We ran r2SCAN on a random alloy of Sc0.5Y0.5Se (Fm-3m) and found that its heat of formation is -1.9 eV per atom.
When Ba<sub>2</sub>GeAs<sub>2</sub> (No. 14) is calculated with r2SCAN+rVV10, the heat of formation is -1.1 eV per atom.
We ran r2SCAN+rVV10 on telluronevskite (Bi<sub>3</sub>TeSe<sub>2</sub>) (No. 164) and found that its heat of formation is -0.3 eV per atom.
We ran r2SCAN on a random alloy of Ba<sub>0.9</sub>Ca<sub>0.1</sub>WO<sub>4</sub> (No. 88) and found that its heat of formation is -2.9 eV per atom.
When Mn(CO3)2 (R-3) is calculated with r2SCAN+U+rVV10, the heat of formation is -1.5 eV per atom.
We ran r2SCAN on Sc<sub>3</sub>As<sub>2</sub>S (No. 164) and found that its heat of formation is -1.8 eV per atom.
When V<sub>3</sub>S<sub>5</sub> (No. 1) is calculated with r2SCAN, the heat of formation is -1.1 eV per atom.
We ran r2SCAN on a random alloy of AgIn<sub>0.733</sub>Sc<sub>0.267</sub>O<sub>2</sub> (No. 166) and found that its heat of formation is -1.6 eV per atom.
We ran r2SCAN on a random alloy of Lu<sub>2</sub>Ti<sub>0.5</sub>Sn<sub>1.5</sub>O<sub>7</sub> (No. 227) and found that its heat of formation is -3.0 eV per atom.
We ran r2SCAN on a random alloy of Zr<sub>6</sub>Fe<sub>0.25</sub>Pt<sub>0.75</sub>Sb<sub>2</sub> (No. 189) and found that its heat of formation is -0.8 eV per atom.
When a random alloy of BaMo<sub>0.2</sub>Sn<sub>0.8</sub>(PO<sub>4</sub>)<sub>2</sub> (No. 12) is calculated with r2SCAN+U, the heat of formation is -2.7 eV per atom.
We ran r2SCAN on a random alloy of La<sub>2</sub>Sn<sub>1.5</sub>Zr<sub>0.5</sub>O<sub>7</sub> (No. 227) and found that its heat of formation is -3.1 eV per atom.
When BaSr<sub>2</sub>Zn<sub>2</sub>Ga<sub>2</sub> (No. 166) is calculated with r2SCAN+rVV10, the heat of formation is -0.4 eV per atom.
We ran r2SCAN+U on manganese orthoborate (No. 58) and found that its heat of formation is -2.4 eV per atom.
We ran r2SCAN on La<sub>5</sub>B<sub>2</sub>N<sub>6</sub> (No. 12) and found that its heat of formation is -1.5 eV per atom.
When a random alloy of CaCo0.5Mg0.5Si2O6 (C2/c) is calculated with r2SCAN+U, the heat of formation is -3.1 eV per atom.